Calculated properties

According to r2SCAN, the (20-1) surface of Sc2CoGe2 (space group C2/m) has a γ_surf of 1.12 J/m^2.

At the r2SCAN level, the (310) surface of AlNi2O4 (space group Fd-3m) shows a γ_surf of 1.54 J/m^2.

At the r2SCAN level, the (331) surface of NiAu7 (space group Fm-3m) (no spin) shows a γ_surf of 1.08 J/m^2.

At the r2SCAN level, the (11-20) surface of nickeline (nickel arsenide) (no spin) shows a γ_surf of 0.93 J/m^2.

At the r2SCAN level, the (20-1) surface of GaFe6 (space group C2/m) shows a γ_surf of 2.38 J/m^2.

At the r2SCAN level, the (105) surface of CaNi2GeSb (space group I4mm) (no spin) shows a γ_surf of 0.84 J/m^2.

According to r2SCAN, the (110) surface of Al5As3S3 (space group Pmm2) has a γ_surf of 0.89 J/m^2.

At the r2SCAN level, the (02-21) surface of NaBiTi2O6 (space group R3) shows a γ_surf of 0.89 J/m^2.

At the r2SCAN+rVV10 level, the (100) surface of AgLaBaS3 (space group Pnma) shows a γ_surf of 0.79 J/m^2.

According to r2SCAN+rVV10, the (010) surface of Mo3Li2S4 (space group P1) has a γ_surf of 0.72 J/m^2.

According to r2SCAN, the (100) surface of Cr3RbS5 (space group C2/m) (remark: may be polar) has a γ_surf of 0.63 J/m^2.

According to r2SCAN, the (111) surface of W3Mo (space group Fm-3m) has a γ_surf of 3.63 J/m^2.

At the r2SCAN level, the (010) surface of BaSiN2 (space group Cmce) shows a γ_surf of 0.52 J/m^2.

According to r2SCAN, the (301) surface of MnCuGa (space group Imma) has a γ_surf of 1.33 J/m^2.

According to r2SCAN, the (001) surface of Th3Si4 (space group Immm) has a γ_surf of 1.14 J/m^2.

According to r2SCAN, the (001) surface of Au2Ni4Si7 (space group P-4m2) (no spin) has a γ_surf of 0.76 J/m^2.

At the r2SCAN level, the (001) surface of AlTi5Sb2 (space group I4/mcm) shows a γ_surf of 1.68 J/m^2.

At the r2SCAN level, the (310) surface of Ti5Sb (space group C2/m) shows a γ_surf of 1.57 J/m^2.

At the r2SCAN level, the (001) surface of Fe4Mn3 (space group I4/mmm) shows a γ_surf of 1.78 J/m^2.

According to r2SCAN, the (201) surface of In2S3 (space group Cc) has a γ_surf of 0.40 J/m^2.

According to r2SCAN, the (021) surface of Ba2Rh3Sn5 (space group Ibam) has a γ_surf of 0.79 J/m^2.

At the r2SCAN level, the (010) surface of MgCa3O4 (space group Cmmm) shows a γ_surf of 0.79 J/m^2.

At the r2SCAN+rVV10 level, the (100) surface of ZnBeSi2P4 (space group I-4) shows a γ_surf of 1.28 J/m^2.

According to r2SCAN, the (110) surface of IrZr2 (space group I4/mcm) has a γ_surf of 1.89 J/m^2.

At the r2SCAN level, the (11-26) surface of Ga2BaLi2Ge2 (space group R-3m) shows a γ_surf of 0.69 J/m^2.

According to r2SCAN, the (010) surface of ordered Sr0.5Ca0.5CO3 (space group Pmc21) has a γ_surf of 0.78 J/m^2.

At the r2SCAN+rVV10 level, the (0001) surface of YTlSe2 (space group R-3m) (remark: may be polar) shows a γ_surf of 0.85 J/m^2.

At the r2SCAN level, the (31-1) surface of ZrHfC (space group C2/m) shows a γ_surf of 1.88 J/m^2.

At the r2SCAN level, the (120) surface of orthorhombic magnesium germanium nitride shows a γ_surf of 1.95 J/m^2.

According to r2SCAN, the (01-15) surface of Ni2Co3 (space group R-3m) has a γ_surf of 2.26 J/m^2.

Measurements on C (diamond, Fd-3m) find a surface energy of 5 J/m² (freshly cleaved, rounded value). According to r2SCAN+rVV10, the (331) surface of C (space group Fd-3m) has a γ_surf of 5.58 J/m^2.

At the r2SCAN level, the (100) surface of K2S2O7 (space group C2/c) shows a γ_surf of 0.16 J/m^2.